Simulation summary

| formula | case | theory | remark | result |
|---|---|---|---|---|
| the reaction Al(CH3CH(CH2)CH3)(dmap)* → Al(CH3CH(CH2)CH3)* + dmap* on Al/Cu-terminated η2-CuAl(001) (axes b < c < a) | dmap: 1-dimethylamino-2-propoxide | harmonic transition-state theory on RPBE//rev-vdW-DF2 | DFT didn't follow the whole path | log10 of the rate constant of the forward reaction in s⁻¹ at 200 °C -1.3; log10 of the rate constant of the forward reaction in s⁻¹ at 300 °C 1.2; log10 of the rate constant of the forward reaction in s⁻¹ at 400 °C 3.0; common logarithm of the rate constant of the back reaction in s⁻¹ per site, at 300 °C and unit coverages 2.6 |
| the reaction (CH3)2NNH2* → N(CH3)2* + NH2* on Mo(110) precovered with 1.8 CH2CHCHCH2 per nm² | 1.12 nm² cell | harmonic transition-state theory on optB88-vdW//rev-vdW-DF2 | the same calculation in rev-vdW-DF2 missed its lab check on clean surfaces' barriers; the layer has a lower arrangement that the search missed; may be too fast, as any rise to the separated fragments isn't counted | log10 of the rate constant of the forward reaction in s⁻¹ at 200 °C 13.0; log10 of the rate constant of the forward reaction in s⁻¹ at 300 °C 13.1; log10 of the rate constant of the forward reaction in s⁻¹ at 400 °C 13.1 |
| surface reaction cyclo[CH(SiH)CHCHCHCH](ads) → cyclo[CH(Si)CHCHCHCH](ads) + H(ads) on Ti5Si3(0001) with mixed Si/Ti termination | - | harmonic transition-state theory on optB88-vdW//rev-vdW-DF2 | the same calculation in rev-vdW-DF2 missed its lab check on barriers; the program warned about an electronic state; the barrier may be too low, as DFT didn't follow the whole path; the barrier may be far too high, as the path may not begin at the reactant's lowest pose | log10 of the rate constant of the forward reaction in s⁻¹ at 200 °C 6.6; log10 of the rate constant of the forward reaction in s⁻¹ at 300 °C 7.8; log10 of the rate constant of the forward reaction in s⁻¹ at 400 °C 8.6; common logarithm of the rate constant of the back reaction in s⁻¹ per site, at 300 °C and unit coverages -0.1 |
| loss of one H atom from adsorbed CH3OH to the Ru(0001) surface, leaving CH2OH* and H*, at a C2H5 precoverage of 5.9 per nm² | periodic surface cell of 1.02 square nanometres | harmonic transition-state theory on rev-vdW-DF2 | this method missed its lab check on clean surfaces' barriers; the barrier may be too high, as the path starts above the reactants' lowest state | log10 of the rate constant of the forward reaction in s⁻¹ at 200 °C 0.7; log10 of the rate constant of the forward reaction in s⁻¹ at 300 °C 2.6; log10 of the rate constant of the forward reaction in s⁻¹ at 400 °C 4.0; common logarithm of the rate constant of the back reaction in s⁻¹ per site, at 300 °C and unit coverages 5.9; log10 of the reactive uptake coefficient at 300 °C, excluding site blocking by the layer -10.3 |
| surface reaction CH2NH2_ads → CH2_ads + NH2_ads on Ni2Al3(10-11), Al termination | - | harmonic transition-state theory on optB88-vdW//rev-vdW-DF2 | the same calculation in rev-vdW-DF2 missed its lab check on barriers | log10 of the rate constant of the forward reaction in s⁻¹ at 200 °C 1.7; log10 of the rate constant of the forward reaction in s⁻¹ at 300 °C 3.9; log10 of the rate constant of the forward reaction in s⁻¹ at 400 °C 5.5; common logarithm of the rate constant of the back reaction in s⁻¹ per site, at 300 °C and unit coverages -7.3 |
| the reaction Ni(CH3C(O)CHC(CH2)O)(acac)* → Ni(acac)* + CH3C(O)CHC(CH2)O* on Al-terminated NiAl(100) | acac: acetylacetonate | harmonic transition-state theory on RPBE//rev-vdW-DF2 | the barrier may be far too high, as the path may not begin at the reactant's lowest pose | log10 of the rate constant of the forward reaction in s⁻¹ at 200 °C 7.9; log10 of the rate constant of the forward reaction in s⁻¹ at 300 °C 9.0; log10 of the rate constant of the forward reaction in s⁻¹ at 400 °C 9.7; common logarithm of the rate constant of the back reaction in s⁻¹ per site, at 300 °C and unit coverages -1.1 |
| IrO(CH2CHCHCH2)* dissociation to Ir(CH2CHCHCH2)* + O* at the (100) surface of iridium | - | harmonic transition-state theory on r2SCAN+rVV10//rev-vdW-DF2 | the same calculation in rev-vdW-DF2 missed its lab check on barriers | log10 of the rate constant of the forward reaction in s⁻¹ at 200 °C 6.2; log10 of the rate constant of the forward reaction in s⁻¹ at 300 °C 7.3; log10 of the rate constant of the forward reaction in s⁻¹ at 400 °C 8.1; common logarithm of the rate constant of the back reaction in s⁻¹ per site, at 300 °C and unit coverages 5.7 |
| the reaction Co(iPr-amd)2* → Co(CH3CH(CH3)NC(CH3)NC(CH3)CH3)(iPr-amd)* + H* on Co/Si-terminated CoSi(100) precovered with 3.8 I per nm² | 1.56 nm² cell, iPr-amd: N,N'-diisopropylacetamidinate | harmonic transition-state theory on RPBE//rev-vdW-DF2 | the program warned about an electronic state; the search may have missed a lower arrangement of the layer; may be too fast, as any rise to the separated fragments isn't counted; may be bound too weakly, as this method favours another spin; the reactant is unbound in this method, so this means little | log10 of the rate constant of the forward reaction in s⁻¹ at 200 °C -4.0; log10 of the rate constant of the forward reaction in s⁻¹ at 300 °C -1.2; log10 of the rate constant of the forward reaction in s⁻¹ at 400 °C 0.8 |
| reaction Pt(MeCp)(CH3)3* → Pt(cyclo[C(CH2)CHCHCHCH])(CH3)3* + H* on Pt(111) | - | harmonic transition-state theory on rev-vdW-DF2 | this method missed its lab check on barriers | log10 of the rate constant of the forward reaction in s⁻¹ at 200 °C 5.7; log10 of the rate constant of the forward reaction in s⁻¹ at 300 °C 7.0; log10 of the rate constant of the forward reaction in s⁻¹ at 400 °C 8.0; log10 of the reaction probability per gas-surface collision at 300 °C 0.0 |
| reaction CH3CH(CH3)OH* → CH3CH(CH2)OH* + H* on Rh(111) precovered with 1.3 hfac per nm² | 1.57 nm² cell, hfac: hexafluoroacetylacetonate | harmonic transition-state theory on r2SCAN+rVV10//rev-vdW-DF2 | the same calculation in rev-vdW-DF2 missed its lab check on clean surfaces' barriers; the slab's lower magnetic state isn't used; may be too fast, as any rise to the separated fragments isn't counted | log10 of the rate constant of the forward reaction in s⁻¹ at 200 °C 8.0; log10 of the rate constant of the forward reaction in s⁻¹ at 300 °C 8.9; log10 of the rate constant of the forward reaction in s⁻¹ at 400 °C 9.4 |
| reaction TiI4* + H* → TiI3* + HI* on Al-terminated γ-TiAl(110) precovered with 8.8 H per nm² | periodic surface cell of 1.37 square nanometres | harmonic transition-state theory on r2SCAN+rVV10//rev-vdW-DF2 | the same calculation in rev-vdW-DF2 missed its lab check on clean surfaces' barriers; the energy of spin polarization is rev-vdW-DF2's; the barrier may be too high, as the path starts above the reactants' lowest state; the layer rearranges into a higher form than its reference, and a lower one may exist; the path's real top is probably higher; only an estimate, as no saddle converged; the slab's lower magnetic state isn't used; may be too fast, as any rise to the separated fragments isn't counted | 200 °C forward rate constant per site at unit coverages, log10(k/s⁻¹) -16.9; 300 °C forward rate constant per site at unit coverages, log10(k/s⁻¹) -11.6; 400 °C forward rate constant per site at unit coverages, log10(k/s⁻¹) -7.8 |
| reaction Si2H6* → 2 SiH3* on Ni/Si-terminated NiSi(111) precovered with 6.9 Cl per nm² | periodic surface cell of 1.16 square nanometres | harmonic transition-state theory on rev-vdW-DF2 | this method missed its lab check on clean surfaces' barriers; the surface itself rearranges; the layer rearranges into a higher form than its reference, and a lower one may exist; only an estimate, as no saddle converged | log10 of the rate constant of the forward reaction in s⁻¹ at 200 °C -1.4; log10 of the rate constant of the forward reaction in s⁻¹ at 300 °C 0.9; log10 of the rate constant of the forward reaction in s⁻¹ at 400 °C 2.5; common logarithm of the rate constant of the back reaction in s⁻¹ per site, at 300 °C and unit coverages -2.9; log10 of the reactive uptake coefficient at 300 °C, excluding site blocking by the layer -12.0 |
| reaction Ti(cyclo[CCHCHCHCH])(N(CH3)2)3* → Ti(N(CH3)2)3* + cyclo[CCHCHCHCH]* on Si-terminated TiSi(210) (axes b < c < a) | - | harmonic transition-state theory on RPBE//rev-vdW-DF2 | an adsorbate's ring lies on the surface, and has nearly left its metal | log10 of the rate constant of the forward reaction in s⁻¹ at 200 °C 2.8; log10 of the rate constant of the forward reaction in s⁻¹ at 300 °C 4.4; log10 of the rate constant of the forward reaction in s⁻¹ at 400 °C 5.5 |
| reaction HfCp2Cl2* + Si* → HfCp2Cl* + SiCl* on Si-terminated HfSi(210) (axes b < c < a) | - | harmonic transition-state theory on r2SCAN+rVV10//rev-vdW-DF2 | the same calculation in rev-vdW-DF2 missed its lab check on barriers; only an estimate, as no saddle converged | 200 °C forward rate constant per site at unit coverages, log10(k/s⁻¹) 4.1; 300 °C forward rate constant per site at unit coverages, log10(k/s⁻¹) 5.5; 400 °C forward rate constant per site at unit coverages, log10(k/s⁻¹) 6.5; common logarithm of the rate constant of the back reaction in s⁻¹ per site, at 300 °C and unit coverages 11.2 |
| dissociation of adsorbed RuF5 into RuF4* and F* on Al-terminated RuAl(100) bearing 2.8 CH3CH(CH2)CH3 per nm² | periodic surface cell of 1.07 square nanometres | harmonic transition-state theory on rev-vdW-DF2 | this method missed its lab check on clean surfaces' barriers; it may split as it lands; may be too fast, as any rise to the separated fragments isn't counted | log10 of the rate constant of the forward reaction in s⁻¹ at 200 °C 6.3; log10 of the rate constant of the forward reaction in s⁻¹ at 300 °C 7.6; log10 of the rate constant of the forward reaction in s⁻¹ at 400 °C 8.5 |
| reaction AlH2(acac)* → AlH2* + acac* on Al/Cu-terminated θ-CuAl2(101) | acac: acetylacetonate | harmonic transition-state theory on rev-vdW-DF2 | this method missed its lab check on barriers; DFT didn't follow the whole path | log10 of the rate constant of the forward reaction in s⁻¹ at 200 °C 3.4; log10 of the rate constant of the forward reaction in s⁻¹ at 300 °C 5.3; log10 of the rate constant of the forward reaction in s⁻¹ at 400 °C 6.6; common logarithm of the rate constant of the back reaction in s⁻¹ per site, at 300 °C and unit coverages 8.3; log10 of the reaction probability per gas-surface collision at 300 °C -1.1 |